According to HSE06, MgNi3S4 in P-43m (+4.5% shear strain between [001] and [110]) has a calculated bandgap energy of 0.00 eV.
At the PBEsol level, Ta2CSn in R-3m, No. 166 shows an enthalpy of formation of -0.40 eV/atom.
According to PBEsol, MgYIr2Ga2 in P-3m1 (-1% biaxial strain in the (0001) plane) has a lowest optical phonon frequency at Γ (imaginary shown as negative) of 72.41 cm⁻¹.
According to r2SCAN, LiNi2IO6 in R3, No. 146 has a net magnetic moment μ of 0.00 μB per atom.
According to HSE06+D3, SiCl3 in R-3, No. 148 has a lattice constant a of 6.417 Å, a unit-cell parameter c of 21.26 Å, a mass density of 1.767 g/cm³, an average nearest-neighbor distance ⟨d_NN⟩ of 2.028 Å, a min. Si–1NN distance of 2.028 Å and a distance from Si to its farthest first-shell neighbor of 2.028 Å.
At the r²SCAN+D3(BJ) level, Ti3Te2 in I4/mmm, No. 139 shows an enthalpy of formation of -0.64 eV/atom.
At the SevenNet-0 (machine-learned potential) level, Ga4GeSb2Se in I-42m, No. 121 shows a bulk elastic modulus of 37 GPa.
At the r2SCAN level, CSi3 in Pmn21 shows an average volume per atom of 14.5 Å³/atom.
According to Stillinger-Weber (force field), Cd3Zn3S2Te4 in Cm (+1.5% biaxial strain in the (001) plane, other dimensions held) (remark: without LO-TO splitting) has a highest optical phonon frequency at Γ of 388 cm⁻¹.
At the M08-SO level, Mg2TaN3 in Cmc2_1, No. 36 shows a calculated minimum direct band gap of 6.964 eV.
According to HSE06, LaYGe2 in Amm2, No. 38 has a calculated bandgap energy of 0.00 eV.
According to r2SCAN, CdZn3Te4 in R3m, No. 160 has an average volume per atom of 30.2 Å³/atom.
At the PBEsol level, Ba2CuO2F in R-3m, No. 166 shows an elastic modulus C33 of 50.44 GPa, an elastic modulus C44 of 13.29 GPa, a Voigt-Reuss-Hill Poisson ratio ν_VRH of 0.377, a speed of sound (longitudinal, polycrystalline) of 3.641 km s⁻¹, a polycrystalline transverse sound velocity of 1.620 km s⁻¹ and a Debye temperature from elastic wave velocities of 197.1 K.
In the lab, unstrained CoGe2 (phase not stated) shows a band gap of 0 eV (metallic, no gap). At the WC level, CoGe2 in Fm-3m, No. 225 (constrained to the CoSi2 lattice) shows a calculated bandgap energy of 0.00 eV.
At the PBEsol level, ScZrV2Bi2 in I4mm, No. 107 (remark: without LO-TO splitting) shows a highest optical phonon frequency at Γ of 272 cm⁻¹.
At the r2SCAN level, SrSc2O4 in Cmcm, No. 63 shows a lowest optical phonon frequency at Γ (imaginary shown as negative) of 97.24 cm⁻¹, a lattice thermal conductivity at 300 K, averaged over x, y and z of 8.745 W/(m K) and an average lattice thermal conductivity of the isotopically pure crystal at 300 K of 8.769 W/(m K).